{"compound": "complex of one oxygen vacancy and 2 hydrogen atoms near the a-HfO2/a-SiO2 interface", "system": "1.5 Å into the amorphous SiO2 from interface 1", "method": "r²SCAN", "remark": "one site in one model; a metastable level in HSE06; includes a wider rearrangement of the stack; the same calculation in HSE06 missed its lab check", "defect level (+1/0) above EV of a-HfO2 [eV]": 1.41}
{"compound": "SiMe3(NMe2) adsorbed on AlN(10-10), with one NH2 on each top Al and one H on each top N", "system": "coverage 1.08 per nm², intact", "method": "RPBE-D3//r2SCAN+rVV10", "remark": "not checked against measurements", "adsorption energy (negative if bound) [eV]": -0.59}
{"compound": "amorphous indium gallium zinc oxide with an atomic ratio of In:Ga:Zn = 1:4:1", "system": "O atom (bonded to 1 In and 2 Ga at 1.81 to 2.38 Å), defect-free, quenched sample 8", "method": "r²SCAN", "remark": "such values missed their lab check; a learned potential made the glass", "¹⁷O quadrupole coupling C_Q (eQV_zz/h) [MHz]": 4.26, "asymmetry ηQ of the quadrupole coupling tensor": 0.86}
{"compound": "hydroxylated β-Ga2O3(010) (5.8 terminal OH/nm², 5.8 bridging OH/nm²)", "system": "O atom (in C4H10AlO; bonded to C and Al, and to Ga of the surface; accepting an H bond from O) of the adsorbed product of the step O-H* + AlMe2(OiPr) → O-AlMe(OiPr)* + CH4, coverage 0.73 per nm²", "method": "PBEsol ΔSCF on r2SCAN+rVV10 geometries", "remark": "not checked against measurements; the product may have lower forms", "O 1s XPS chemical shift vs. the O atom bonded to C and Al in gas-phase dimethylaluminium isopropoxide (DMAI) [eV]": -0.30}
{"compound": "rutile GeO2", "system": "Ge-site Tc, charge +1, spin 1, about C2h symmetry, nucleus: Ge with 6 O at 1.85 to 1.91 Å, 2.93 Å from the atom with the most spin, mean of 2 alike", "method": "r2SCAN on HSE06 geometries", "remark": "the ground state is unsure", "⁷³Ge quadrupolar coupling constant [MHz]": 14.4, "local spin population from Voronoi analysis [electrons]": 0.015}
{"compound": "the reaction Ni(CH2CHCH2)* → Ni* + CH2CHCH2* on Ni(111)", "method": "rev-vdW-DF2", "remark": "this method puts whole depositions too far uphill", "ΔE of reaction with adsorbates at infinite separation [eV]": 0.11}
{"compound": "Si(100)-(2×1), with one H on each dimer atom, then modified (H replaced by Br: 0.8 per nm²)", "system": "recoil ejection of SiBr from the surface, kick along the outward normal to the group SiBr as a whole, which has 3 Si-Si bonds to the surface and whose Si lies 2.08 Å below the highest atom, 1.18 nm² cell at 0 K, one trajectory after a recoil of 19.06 eV, the departing fragment being the kicked atoms with any ligands that hung on them, less any that have broken away", "method": "r2SCAN molecular dynamics", "rise of the departing fragment at 72.03 fs [Å]": 3.52, "rise of the departing fragment at 85.81 fs [Å]": 4.07, "rise of the departing fragment at 98.13 fs [Å]": 4.55}
{"compound": "Cl at the Σ11 (113)[1-10] symmetric tilt grain boundary of fcc Ag", "system": "substituting on the most open Ag site, one solute atom per 0.70 nm²", "method": "r²SCAN", "remark": "this method missed its lab check", "segregation energy relative to a substitutional site in bulk Ag (negative = favorable segregation) [eV]": -0.11}